Task: estimate the scalar-relativistic r2SCAN result for an isolated neutral Se–Kr atom pair (most stable electronic state found, plus sign indicates excess positive charge on the Kr side).
Answer: dipole moment at R = 1.3 Å 2.60 D, dipole moment at R = 1.4 Å 2.80 D, dipole moment at R = 1.5 Å 2.98 D, dipole moment at R = 1.6 Å 3.14 D, dipole moment at R = 1.8 Å 3.35 D and dipole moment at R = 2 Å 3.37 D